Simulation summary

When TiTaN$_{2}$(110) surface [P4/mmm] is calculated with r²SCAN+rVV10, the work function is 2.94 eV.
When Zr$_{2}$TcAl$_{3}$(21$\bar{3}$0) surface [P6$_{3}$/mmc] is calculated with r2SCAN meta-GGA, the work function is 3.91 eV.
We ran r2SCAN meta-GGA on CaLaPd$_{4}$Si$_{4}$(103) surface [P4/mmm] and found that its work function is 3.74 eV.
We ran r2SCAN meta-GGA on Pt$_{2}$Ge$_{5}$(100) surface [C2/c] and found that its work function is 4.65 eV.
We ran r2SCAN meta-GGA on Hf$_{5}$O$_{2}$N$_{5}$(101) surface [C2/m] and found that its work function is 3.61 eV.
We ran r2SCAN meta-GGA on ScPtCu$_{2}$(110) surface [I4/mmm] and found that its work function is 4.10 eV.
When Ta$_{5}$W$_{4}$(211) surface [I4/mmm] is calculated with r²SCAN+rVV10, the work function is 4.41 eV.
We ran r2SCAN meta-GGA on the (211) surface of La2Cu2Sn [P4/mbm] and found that its work function is 3.25 eV.
When BiZr$_{4}$Te$_{3}$(001) surface [Pmmn] is calculated with r2SCAN meta-GGA, the work function is 3.85 eV.
When NbPd$_{6}$Al(113) surface [P4/mmm] is calculated with r2SCAN meta-GGA, the work function is 4.68 eV.
When Sr$_{2}$CuSi$_{3}$(111) surface [Fmmm] is calculated with r2SCAN meta-GGA, the work function is 3.04 eV.
When the (111) surface of A15 Nb3Al [Pm-3n] is calculated with r²SCAN+rVV10, the work function is 3.93 eV.
When Ta$_{4}$Ir(100) surface [I4/m] is calculated with r2SCAN meta-GGA, the work function is 3.83 eV.
When Pd$_{4}$Cu$_{3}$Si(100) surface [I4/mmm] is calculated with r2SCAN meta-GGA, the work function is 4.85 eV.
When Ti$_{4}$WIr$_{3}$(103) surface [I4/mmm] is calculated with r2SCAN meta-GGA, the work function is 3.76 eV.
When the (0001) surface of Mn6SbO12 [R-3] is calculated with r2SCAN meta-GGA, the work function is 5.78 eV.